Calculated properties

When zirconium titanium tantalum silicide (ZrTi3Ta4Si4) (Amm2) is calculated with r2SCAN+SOC (remark: doubtful: the cell and its end members may not have kept one structure), the excess enthalpy over a mechanical mixture of I4/mmm ZrTaSi and I4/mmm TiTaSi is 15.20 meV per atom.